Computed values

Formula & Case & Functional & Remark & Result \\
\hline
amorphous 3:1:1 indium-gallium-zinc oxide & hydroxyl's O at interstitial H (charge +1) & r²SCAN with a full core hole & such values missed their lab check; a learned potential made the glass; some sites aren't minima in HSE06; some sites include a lasting rearrangement of the glass & center of gravity of the O K-edge absorption from 528 to 548 eV (mean of 32 sites, 1 eV broadening, energy scale calibrated to the measured ZnO peak) 539.33 eV; lowest O K-edge XAS centroid among 32 sites (528–548 eV window, 1 eV broadening, aligned to the experimental peak of ZnO) 538.78 eV; highest of 32 site-resolved oxygen K-edge absorption centroids (taken from 528 to 548 eV, spectra broadened by 1 eV and calibrated to the experimental ZnO peak) 539.94 eV; O K-edge NEXAFS centroid variability between sites (1 SD, n = 32) 0.26 eV; site-averaged O K-edge NEXAFS centroid for the 5 atoms with a first coordination shell of 2 In and 1 Zn (528–548 eV window, 1 eV broadening, calibrated to the experimental peak position of ZnO) 539.36 eV; O K-edge XAS centroid (528–548 eV, 1 eV broadening, calibrated to the measured ZnO peak, averaged over the 13 O sites bonded to 3 In) 539.26 eV \\
amorphous oxide of In and Zn in the atomic ratio 1:2 & O atom (of those within 4 Å) whose 1s level changes most at an O vacancy (charge +2) & LAK with a full core hole on r²SCAN geometries & such values missed their lab check; a learned potential made the glass; some sites aren't minima in HSE06; some sites include a lasting rearrangement of the glass & site-averaged O K-edge NEXAFS centroid for the 3 atoms with a first coordination shell of 2 In and 1 Zn (528–548 eV window, 1 eV broadening, calibrated to the experimental peak position of ZnO) 538.38 eV; site-averaged O K-edge NEXAFS centroid for the 8 atoms with a first coordination shell of 2 In and 2 Zn (528–548 eV window, 1 eV broadening, calibrated to the experimental peak position of ZnO) 538.27 eV; site-averaged O K-edge NEXAFS centroid for the 10 atoms with a first coordination shell of 1 In and 3 Zn (528–548 eV window, 1 eV broadening, calibrated to the experimental peak position of ZnO) 538.36 eV; O K-edge XAS centroid (528–548 eV, 1 eV broadening, calibrated to the measured ZnO peak, averaged over the 5 O sites bonded to 4 Zn) 538.41 eV; O K-edge onset shift relative to the same atom without the defect, averaged over 31 sites -0.24 eV; change in onset energy of an atom's O K-edge absorption on introducing the defect, lowest of 31 sites -1.23 eV \\
low-density non-crystalline InGaZnO$_4$ (mass density 5.24 g/cm³) & O atom (of those within 4 Å) whose 1s level changes most at an O vacancy (charge +2) & LAK with a full core hole on r²SCAN geometries & such values missed their lab check; a learned potential made the glass; some sites aren't minima in HSE06; most sites include a lasting rearrangement of the glass & site-averaged O K-edge NEXAFS centroid for the 3 atoms with a first coordination shell of 2 In and 2 Zn (528–548 eV window, 1 eV broadening, calibrated to the experimental peak position of ZnO) 538.30 eV; E$_{centroid}$ (O K-edge XAS, 528–548 eV, 1 eV broadening, calibrated to expt. ZnO peak, avg. of the 5 sites bonded to 1 In + 1 Ga + 1 Zn) 538.33 eV; O K-edge onset shift relative to the same atom without the defect, averaged over 35 sites -0.32 eV; change in onset energy of an atom's O K-edge absorption on introducing the defect, lowest of 35 sites -2.09 eV; ΔE$_{onset}$ (O K-edge XAS, same atom with defect minus without, max over 35 sites) 0.74 eV; 1σ spread in the O K-edge onset shift across 35 sites 0.65 eV \\